First-principles data

[HSE] hafnium(IV) oxide (space group Pca2₁, orthorhombic), complex of substitutional Si on the Hf site and substitutional Si on the Hf site, charge -1, spin 1/2, about C1 symmetry, nucleus: O with 1 Si at 1.67 Å and 2 Hf at 2.05 to 2.24 Å, 1.67 Å from the atom with the most spin (remark: this charge is never the stable one; the electron may be partly the host's own): a_iso(¹⁷O) = -45.0 MHz, anisotropic ¹⁷O hyperfine coupling constant b (A∥ = a + 2b) = -7.39 MHz, atomic spin population (Voronoi partitioning) = 0.045 electrons, PAW-sphere s spin population of the atom = 0.005 electrons, PAW-sphere p spin population of the atom = 0.031 electrons
[DD-PBE0 on HSE06 geometries] monoclinic ZrO2 (space group P21/c), C on O's site next to Sc on Zr's site, charge +1, spin 1, on the O site with 3 Zr at a mean 2.09 Å, about C1 symmetry, nucleus: O with 3 Zr at 2.04 to 2.13 Å, 2.74 Å from the atom with the most spin: a_iso(¹⁷O) = -8.02 MHz, anisotropic ¹⁷O hyperfine coupling constant b (A∥ = a + 2b) = -3.39 MHz, nuclear quadrupole coupling constant of ¹⁷O = -0.65 MHz, atomic spin population (Voronoi partitioning) = 0.045 electrons
[HSE] α-Al2O3 (space group R-3c), Si on Al's site next to Zr on Al's site, charge +1, spin 1/2, about C1 symmetry, nucleus: O with 3 Al at 1.84 to 1.93 Å and 1 Zr at 2.09 Å, 2.09 Å from the atom with the most spin (remark: this charge is never the stable one): a_iso(¹⁷O) = -1.45 MHz, anisotropic ¹⁷O hyperfine coupling constant b (A∥ = a + 2b) = -4.71 MHz, nuclear quadrupole coupling constant of ¹⁷O = -2.65 MHz, η_EFG = 0.80, atomic spin population (Voronoi partitioning) = 0.055 electrons, PAW-sphere p spin population of the atom = 0.011 electrons